First-principles data

1. tetragonal NaLiMnI4 [No. 82]: PBEsol+DMFT largest local d moment surviving at long times in the paramagnet 4.861 Bohr magnetons, largest equal-time local magnetic moment of any d shell 4.875 Bohr magnetons
2. Pb5S3SeTe [Imm2]: MACE-MPA-0 (machine-learned potential) E_form -0.51 eV/atom
3. rhombohedral Pb3Sn2STe4(11-20) surface [No. 160], t_film = 8.9 Å: GGA-PBEsol conduction band minimum below the vacuum level 3.90 eV
4. tetragonal WRu2Zn(110) surface [No. 123], t_film = 6.5 Å: HSE electron work function 4.89 eV
5. hexagonal Sc6ZnSb2 [No. 189], neutral Sb vacancy, 27-atom simulation cell, with respect to the elemental phases: MS-B86bl (remark: doubtful: it includes the strain energy of another functional's geometry) defect formation energy 3.77 eV
6. cubic Rb2PtH6(110) surface [No. 225], t_film = 8.9 Å: HSE conduction band minimum below the vacuum level 1.25 eV
7. Cu2In2SeS3 [C2]: PBE0-1/3 mixing energy relative to CuInSe2 and CuInS2 in the I-42d structure 3.439 meV atom⁻¹
8. tetragonal ScNbCo2 [No. 123]: GGA-PBEsol E_form -0.22 eV/atom
9. B11 TiAu [No. 129], Ni substitutional on Ti, 1/16 substitution: r2SCAN+rVV10 density of electronic states g(E) within roughly 0.4 eV on either side of the Fermi level 0.641 states/eV per atom
10. ScPt7 [Fm-3m], Pd substituting for Pt (next to 10 Pt and 2 Sc), 1 in 28: rev-vdW-DF2 density of electronic states g(E) within roughly 0.4 eV on either side of the Fermi level 0.960 states/eV per atom
11. orthorhombic Y2Te3(001) surface [No. 70], t_film = 19.3 Å: vdW-DF3-opt2 VBM depth below vacuum 5.10 eV
12. monoclinic Mg2Ir2Si [No. 12], Au substitutional on Ir, 1/12 substitution: DFT-LDA (remark: doubtful: it includes the strain energy of another functional's geometry) substitutional energy 1.14 eV
13. zinc blende BeS [No. 216], Co substitutional on Be, 1/27 substitution: optPBE-vdW M_tot per cell 3 Bohr magnetons, maximum local spin moment 2.184 Bohr magnetons
14. orthorhombic Zr6NO2 [No. 58]: DFT-LDA (remark: doubtful: it includes the strain energy of another functional's geometry) E_form -1.97 eV/atom
15. orthorhombic Ca6Pd5Ag [No. 65]: r²SCAN a 5.004 Å, cell length b 15.01 Å, c 7.042 Å, ρ_calc 5.526 g cm⁻³, mean nearest-neighbour (NN) spacing 3.026 Å, minimum interatomic distance 3.010 Å
16. Y2InN [Cmcm], (001) surface, 12.0 Å film: r²SCAN surface energy 0.99 J/m2